{"formula": "Al9 Ba1 Rh2", "sg": "No. 191", "xc": "DFT-r2SCAN", "bulk modulus [GPa]": 89}
{"formula": "Al2 Ga1", "sg": "No. 62", "xc": "DFT-r2SCAN", "mean Ga Bader volume [Å^3]": 19.5, "mean Al Bader volume [Å^3]": 14.6}
{"formula": "Ga1 La6 Mg5", "sg": "No. 65", "xc": "DFT-r2SCAN", "elastic modulus c44 [GPa]": 36.8, "elastic modulus c55 [GPa]": 35.8, "elastic modulus c66 [GPa]": 9.6}
{"formula": "Al3 Pd2 Sm1", "sg": "No. 191", "xc": "DFT-r2SCAN", "intraband plasma frequency [eV]": 5.48, "RMS Fermi velocity [×10⁵ m/s]": 7.19, "resistivity–mean free path product (ρλ) [×10⁻¹⁶ Ω m²]": 12.4, "lowest free-carrier plasma energy [eV]": 5.38, "maximum plasma energy ħω_p [eV]": 5.54, "product of bulk resistivity and mean free path (ρ0λ) along the optimal axis [×10⁻¹⁶ Ω m²]": 11.6}
{"formula": "K3 Na1 Si4", "sg": "No. 14", "xc": "DFT-r2SCAN", "elastic modulus c11 [GPa]": 34.3, "elastic modulus c12 [GPa]": 7.2, "elastic modulus c13 [GPa]": 12.9, "elastic modulus c22 [GPa]": 34.9, "elastic modulus c23 [GPa]": 14.0, "elastic modulus c33 [GPa]": 27.8}
{"formula": "As2 F16 Mg1 Xe2", "sg": "No. 55", "xc": "r²SCAN+rVV10", "Vzz at the Mg nucleus [×10²¹ V/m²]": -1.29, "asymmetry parameter η of the Mg EFG tensor": 0.31, "absolute value of the nuclear quadrupole coupling constant of magnesium [MHz]": 6.23, "highest-frequency Mg NQR line [MHz]": 1.83, "Vzz at the As nucleus [×10²¹ V/m²]": -4.91, "asymmetry parameter η of the As EFG tensor": 0.38}
{"formula": "As1 I2 Sb1 Sr4", "sg": "No. 10", "xc": "r²SCAN+rVV10", "b-axis electron effective mass [m_0]": 0.39, "electron mass 3° off the [101] direction [m_0]": 0.41, "electron mass 2° off the [10−1] direction [m_0]": 0.46}
{"formula": "C16H8BrClF3NO", "sg": "No. 2", "xc": "r²SCAN+rVV10", "mean atomic volume [Å3/atom]": 11.3}
{"formula": "Br6 In1 Pb1 Sc1", "sg": "No. 149", "xc": "r²SCAN+rVV10", "first-order pressure coefficient of the electronic gap [meV/GPa]": -261, "calculated band gap volume deformation potential [eV]": 4.53, "calculated derivative of the smallest direct gap with respect to ln V [eV]": 4.56, "bulk modulus (K) [GPa]": 17.4}
{"formula": "KNpF6", "sg": "P-31c", "xc": "r²SCAN+U", "Vzz at the K nucleus [×10²¹ V/m²]": -2.16, "asymmetry parameter η of the K EFG tensor": 0.00, "absolute value of the nuclear quadrupole coupling constant of potassium [MHz]": 3.15, "highest-frequency K NQR line [MHz]": 1.57, "Vzz at the F nucleus [×10²¹ V/m²]": 5.33, "asymmetry parameter η of the F EFG tensor": 0.25}
{"formula": "Ni8PdP2", "sg": "P-1", "xc": "DFT-r2SCAN", "ΔHf [eV/atom]": -0.23}
{"formula": "Sr4CaFe2O6S2", "sg": "P-4m2", "xc": "r²SCAN shifted to the HSE06 gap", "refractive index for 589 nm light polarised normal to the c axis": 2.13, "refractive index nc at 589 nm": 2.04}